r2SCAN+rVV10 gives initially bare amorphous Al2O3, after replacing 0.9 O per nm² by 2 Br each (1.11 nm² cell) (remark: a rebuilt layer, which a real surface needn't reach; one patch of a glass that a learned potential made) a highest occupied state of the slab's upper half relative to the vacuum level of -7.38 eV and a CBM of the slab's upper half vs. vacuum of -3.44 eV. HISS gives an interstitial O2 molecule in a-GaZnO with Ga:Zn = 1:1 (average over sites adjacent to voids) (remark: a learned potential made the glass; not checked against measurements, and a related check on crystals missed) a U_eff of 0.06 eV. PBEsol on r2SCAN+rVV10 geometries gives a shorted capacitor of wurtzite Al0.67Sc0.33N (0001) between Ti-ended TiN(111) electrodes (8 cation planes thick, ordered alloy with zigzag chains of the rarer cation, rock-salt TiN strained to fit the film, single domain, with 1/3 F added for each outermost cation at its top interface, polarized toward the top interface) (remark: not checked against measurements; the electrode is strained by up to 5.6%; includes any change in the interface's reconstruction) an energy change from the stoichiometric interface (relative to F2 at 0 K, uncorrected) of -4.11 eV per F added. HSE06 gives an O atom (bonded to 1 Al at 1.91 Å, 1 Zn at 2.05 Å and 2 In at 2.17 to 2.28 Å; 2.5 Å from the defect's centre; 0.5 Å into the amorphous InGaZn4O7 from the interface) at interstitial O (charge -2; 0.6 Å into the amorphous Al2O3 from the interface) in a stack of amorphous Al2O3 on an amorphous InGaZn4O7 substrate (remark: one small model of the interface; includes a wider rearrangement of the stack) an IAO partial charge on O in the ground state of -0.94 e. r2SCAN+rVV10 gives the reaction W-O + H2S → W-SH + H-O of one molecule with one W-O bond in WO3 in non-crystalline form (reacted configuration for one typical 2.02 Å bond, starting first shell of attacked W: 5 O, of departing O: 2 W, starting angle at O 170°) (remark: a learned potential made the glass; other bonds change too; its cells are open ones, with large voids; the attacked bond doesn't fully break) a QTAIM charge of the attacked W center of 2.81 e, a Bader charge q(O) of the leaving atom of -1.19 e, a Bader charge on the S atom of the molecule of -0.28 e and a net Bader charge on the transferring H of 0.65 e. r²SCAN gives an interstitial O atom in tetragonal Ti2CN (I4_1/amd) (O kicks out one N and occupies its site, H2O and H2 partial pressures of 1 bar each, neglecting compound formation) (remark: not checked against measurements; the lowest interstitial has a host atom off its site, which may take a high barrier to reach; in the undisturbed crystal it would dissolve less, bind to vacancies much more strongly and perhaps move faster) a log10 of the oxygen solubility (atoms per host atom) at 100 °C of -42.6, a log10 of the oxygen solubility (atoms per host atom) at 400 °C of -24.3 and a log10 of the oxygen solubility (atoms per host atom) at 800 °C of -15.7. ωB97M-V//ωB97X-D3(BJ) predicts that the gas-phase dissociation YCl3(PMe3)⁺ → YCl2(PMe3) + Cl⁺ (remark: not checked against measurements) has a dissociation energy D_0 of 10.16 eV. HSE06 on r2SCAN+rVV10 geometries gives a slab model of the antipolar orthorhombic Pbca HfO2 (100) surface (free-standing, 6 cation layers) (indexing cell: 10.0 × 5.2 × 5.0 Å, surface substitution: O → 2 F, count on each face: 2 per 26 Å² cell) (remark: not checked against measurements; the bare film is only metastable) a surface reaction energy for HF on the bare film, per O swapped for 2 F with H2O eliminated (negative if downhill) of -2.391 eV and an IE shift vs. bare film (from bulk E_v, avg. of both faces) of -0.06 eV. HSE06 gives an As dangling bond (backed by one Al, one Ga and one In) with Se in place of the As near the interface of Al2O3 on As-terminated In0.5Ga0.5As(001) (in the In0.5Ga0.5As layer, 0.8 Å from its lower arsenic-terminated (001) boundary with Al2O3 (interface 2)) (remark: one site in one model; shallow levels aren't counted) a charge state stable throughout the band gap of In0.5Ga0.5As of 0.00 e. r2SCAN ΔSCF on r2SCAN+rVV10 geometries predicts that a surface Ta atom (bonded to 10 Ta, and to Al of the adsorbate; level with the adsorbate-free surface's top heavy atom) beside reacted AlMe3 (split into C2H5Al (on Ta), H (on Ta) and CH3 (on Ta)) on clean Ta(110) (adsorbed at an areal density of 0.81/nm²) (remark: its lab check passed, but had no case like this; other products may be lower) has a binding energy of the Ta 4f7/2 photoemission line (zero at the Fermi level, calibrated using one measured line) of 21.67 eV, a Ta 4f7/2 CLS relative to the substrate component of 0.11 eV, an initial-state contribution to the Ta 4f7/2 core-level shift relative to the substrate peak of 0.15 eV and a final-state contribution to the Ta 4f7/2 core-level shift relative to the substrate peak of -0.04 eV. LAK on r2SCAN geometries predicts that an O atom (bonded to 1 In and 3 Zn; 3.43 Å from the defect) at interstitial H (charge +1; as a hydroxyl; nearest metals Zn at 2.3 Å, Zn at 2.4 Å, Zn at 2.8 Å, Zn at 2.8 Å and Zn at 2.8 Å) in amorphous In-Zn oxide (In:Zn = 1:5) (remark: such values missed their lab check; a learned potential made the glass; the sign means little, as η is near 1) has a ¹⁷O NMR quadrupolar coupling parameter C_Q of 2.34 MHz. DD-r2SCAN gives the P-H pair (P_{Si}–H_{i}) in quartz (silicon(IV) oxide) (P3_221) (total magnetic moment 1 μB for q = +1 and 0 μB for q = 0, metastable configuration at q = 0) (remark: it has rearranged away from the named sites; one charge is never the lowest (negative U); such values missed their lab check) a vertical luminescence energy for conduction-band electron capture, initial defect charge +1 of 3.84 eV, a vertical photoionisation energy for electron release from charge state 0 of 7.97 eV, a vertical emission energy for radiative hole capture at charge state 0 of 2.61 eV and a vertical photoionisation energy for hole release from charge state +1 of 6.74 eV. optB88-vdW//rev-vdW-DF2 predicts that H loss from SiH3CH3* to give SiH2CH3* and H* on the Si-terminated (111) facet of CoSi2 already carrying 9.9 Cl adatoms per nm² (1.12 nm² surface supercell) (remark: the same calculation in rev-vdW-DF2 missed its lab check on clean surfaces' barriers; the surface itself rearranges; the layer has a lower arrangement that the search missed; the layer rearranges into a higher form than its reference, and a lower one may exist; may include a further rebuilding of the surface) has a transition-state energy relative to the adsorbed reactant of 2.51 eV. optB88-vdW//rev-vdW-DF2 gives atomic H adsorbed on Ni-terminated δ-Ni2Si(100) (axes b < a < c) precovered with 2.9 PF3 per nm² (1.05 nm² cell) (remark: the same calculation in rev-vdW-DF2 missed its lab check on clean surfaces) a reaction energy of formation from gaseous H2 of -0.28 eV and a change in adsorption energy relative to the clean surface (positive = weaker binding) of -0.06 eV. HSE06 on r2SCAN geometries predicts that an O atom (bonded to 2 In and 1 Ga; 1.97 Å from the defect) at interstitial H (charge +1; as a hydroxyl; nearest metals In at 2.4 Å, In at 2.4 Å, Ga at 2.4 Å, Zn at 2.6 Å and Zn at 3.2 Å) in a-InGaZnO (In:Ga:Zn = 3:1:2) (remark: such values missed their lab check; a learned potential made the glass) has a ¹⁷O NMR quadrupolar coupling parameter C_Q of 4.74 MHz. r2SCAN-D4/SMD//B3LYP-D4 predicts that the reaction H3PO4 + AlCl2(AsH2)(H2O) → P(O)(OH)2(OAlCl2(H2O)) + AsH3 in aqueous solution (undissociated solutes at 1 mol L⁻¹ in pure water, no explicit solvent molecules) (remark: checked against only a few measurements) has a G(products) − G(reactants) at 25 °C of -114.4 kJ/mol. HSE06 gives Ir on B's site in zinc-blende BP (F-43m) (remark: unreliable, as a larger cell changes the relaxation energy greatly) an E_rel (e⁻ capture at q = +1) of 0.32 eV and a mean phonon energy of the q → q − 1 electron-capture transition with q = +1 of 44 meV. r2SCAN ΔSCF predicts that an In atom (neighbours O at 2.07, 2.09, 2.14 and 2.24 Å; H at 1.80 Å; nearest metal Zn at 2.92 Å; 1.8 Å from the defect) at interstitial H (charge -1; as H on metal; nearest metals In at 1.8 Å, In at 1.9 Å, Zn at 2.8 Å, Ga at 2.9 Å and Zn at 3.2 Å) in amorphous In-Ga-Zn oxide (In:Ga:Zn = 5:1:3) (remark: not checked against measurements; a learned potential made the glass; usually not the lowest form at this charge; without the cell's charged background, about 0.2 eV higher per unit of positive charge) has a ΔBE(In 3d) relative to the In mean in the defect-free film of -0.10 eV. harmonic transition-state theory on RPBE//rev-vdW-DF2 gives the reaction Al(Cp)* → Al* + (Cp)* on Al-terminated Ni2Al3(10-11) a log10 of the forward rate constant in s⁻¹ at 200 °C of 5.4, a log10 of the forward rate constant in s⁻¹ at 300 °C of 6.5, a log10 of the forward rate constant in s⁻¹ at 400 °C of 7.3, a log10(k_rev/s⁻¹) at 300 °C, per site at unit coverages of 5.7 and a log10 of the reaction probability per incident gas molecule at 300 °C of 0.0. r²SCAN predicts that Hf on Al's site next to a vacancy of N in wurtzite AlN (P63mc) (in its lowest form at each charge) (remark: not checked against measurements) has a defect relaxation volume for q = 0 of 5.7 Å^3, a rate of change of formation energy with (001) in-plane biaxial tensile strain at charge 0 of -142 meV/%, a strain derivative of the defect formation energy for uniaxial stress along [100] (tensile strain positive), charge state 0, minimum over defect orientations of -89 meV/% and a highest slope of formation energy vs. tensile strain among defect orientations, uniaxial stress along [100], charge 0 of -32 meV/%. PBEsol predicts that diffusion of the interstitial N along the (211) twin boundary in C11b MoSi2 (remark: not checked against measurements) has a segregation energy relative to the same defect in bulk MoSi2 (negative = favourable) of -1.92 eV. r2SCAN+rVV10 predicts that the reaction Si-O + H2 → Si-H + H-O of one molecule with one Si-O bond in amorphous Hf2Si2O5N2 (at one 1.59 Å bond picked as typical, with the attacked Si bonded to 2 O and 2 N, and the leaving O to 1 Si and 1 Hf at an angle of 171° to the bond) (remark: a learned potential made the glass) has a ΔE_ZPE (free gas + empty glass → pre-reactive complex) of 0.09 eV. DD-PBE0 on HSE06 geometries predicts that the La-La pair (La_{Hf}–La_{Hf}) in tetragonal hafnium(IV) silicate (I4_1/amd) (charge -1, spin 1/2, about C2h symmetry, nucleus: Si with 4 O at 1.60 to 1.61 Å, 1.61 Å from the atom with the most spin, mean of 2 alike) has a spin density integrated over the atom's Voronoi cell of -0.009 electrons. LAK with a full core hole on r2SCAN geometries predicts that an O atom (neighbours Ga at 1.85 Å (which has 5 O), In at 2.10 Å (5 O), In at 2.15 Å (6 O), Zn at 2.38 Å (5 O)) in a-InGaZnO (In:Ga:Zn = 1:1:2) (pristine, quenched model 5, 1 eV broadening, energies calibrated against the measured ZnO peak) (remark: such values missed their lab check; a learned potential made the glass) has an onset energy of the oxygen K-edge NEXAFS spectrum at the 0.25 Mb level of 532.20 eV, a centre of gravity of the oxygen K-edge X-ray absorption spectrum over 528–548 eV of 538.37 eV, a location of the 1st of 3 maxima in the O K-edge absorption cross-section of 534.6 eV, an absorption peak position E_peak at the O K edge (peak 2 of 3) of 537.1 eV and a photon energy at the 3rd of 3 O K-edge absorption maxima of 539.4 eV.